DFT results

Cu-site Au (Au_Cu) in cubic Ag7Cu [Fm-3m, #225] (sublattice concentration 1/4) was studied in SCAN+rVV10, where its density of electronic states g(E) within roughly 0.4 eV on either side of the Fermi level equals 0.257 states/eV per atom. Within MACE-MPA-0 (machine-learned potential), orthorhombic CrIn2O8Te [Cmmm, #65] is found to have a G_H of 65.37 GPa, a VRH Young's modulus of 171.3 GPa, a Poisson's ratio (Hill) of 0.310, an isotropic aggregate V_P of 6.259 km/s, a S-wave velocity of the polycrystalline material of 3.281 km/s and an elastic-constant Debye temperature T_D of 474.1 K. Within optPBE-vdW, Cr-site Cd (Cd_Cr) in monoclinic AgCrS4Ti [P2/m, #10] (sublattice concentration 1/4) (remark: doubtful: the moment doesn't fit the electron count, so bands are partly filled on this k-mesh) is found to have a net spin magnetic moment per cell of 8.38 μ_B and a largest atomic spin magnetic moment of 2.758 μ_B. Within PBEsol+DMFT, a neutral missing Se atom (V_Se) in cubic Cu3FeSe4 [P-43m, #215] (periodic cell with 32 atoms) is found to have a largest local d moment surviving at long times in the paramagnet of 2.769 μ_B and a largest unscreened (instantaneous) d-shell local moment of 2.922 μ_B. Within r²SCAN+rVV10, F-site O (O_F) (site 1 of 2) in a sheet of F6PdTa (sublattice concentration 1/24) is found to have an energy of substitution of 1.01 eV. Within HSE06 hybrid DFT, a neutral missing Br atom (V_Br) in tetragonal BrCl5PtTl2 [I4mm, #107] (periodic cell with 36 atoms) is found to have a calculated largest gap near E_F of 2.179 eV, a calculated energy gap between occupied and unoccupied states of 2.179 eV, a net spin magnetic moment per cell of 1 μ_B and a largest atomic spin magnetic moment of 0.496 μ_B. Within HSE12, V substituting for Ti in epsilon-Ti2N [P42/mnm] (12.5% V) is found to have a density of electronic states g(E) within roughly 0.4 eV on either side of the Fermi level of 0.313 states/eV per atom. CaPd2Au4 [I4/mmm] was studied in HISS+SOC, where its calculated E_g equals 0.00 eV.